Calculated properties

When rhombohedral Mg₂Zn₃SSe₄ (space group R3m) (+1.6% (10-10) biaxial strain, out-of-plane dimension fixed) is calculated with HSE06 hybrid DFT, the calculated minimum direct energy gap is 2.449 eV, the strain-induced change in total energy is 5.010 meV atom⁻¹ and the direction-averaged in-plane stress σip (positive for tension) is 2.044 GPa. We ran r²SCANh on rhombohedral MgHfN₂ (space group R-3m) and found that its calculated minimum direct energy gap is 3.488 eV. When Cd2HfSnO6 (space group R3) (+3% biaxial strain in the (0001) plane, other dimensions held) is calculated with r2SCAN meta-GGA, the calculated minimum direct energy gap is 2.198 eV. When hexagonal Ra₂SrBr₆ (space group P-62m) (in the unit cell of Ba₂SrBr₆) is calculated with HSE06 hybrid DFT, the calculated minimum direct energy gap is 4.807 eV. We ran PBE0-1/3 on tetragonal PbTiO₃ (+1.2% shear, axes [100] and [001]) and found that its calculated minimum direct energy gap is 5.251 eV. We ran HSEsol on tetragonal Cu₃AgCl₄ (space group I-42m) and found that its calculated minimum direct energy gap is 2.106 eV. When In3AlAs3Sb (space group Pmm2) is calculated with N12-SX, the calculated minimum direct energy gap is 0.623 eV. When lithium niobite (LiNbO₂) (+0.8% equibiaxial strain in (11-20)) is calculated with HSE06 hybrid DFT, the calculated minimum direct energy gap is 2.333 eV. We ran optB86b-vdW on triclinic Mg₄Cd₂Te₃S₃ (space group P1) and found that its calculated minimum direct energy gap is 1.582 eV. We ran HSE06 hybrid DFT on orthorhombic InGa₆As₅Sb₂ (space group Imm2) (-1% equibiaxial strain in (001)) and found that its calculated minimum direct energy gap is 0.557 eV. When orthorhombic HgSe (space group Pnma) (-2.25% (100) biaxial strain, out-of-plane dimension fixed) is calculated with HSE06+D3(BJ), the calculated minimum direct energy gap is 0.768 eV, the strain-induced change in total energy is 7.512 meV atom⁻¹ and the direction-averaged in-plane stress σip (positive for tension) is -2.137 GPa. Experiment gives unstrained HgSe (F-43m) a band gap of 0.0 eV (zero-gap material). When monoclinic Sr₂CaPbTe₄ (space group P2/m) (uniaxially strained by +0.5% along [001]) is calculated with evGW0@r²SCAN, the calculated minimum direct energy gap is 3.162 eV.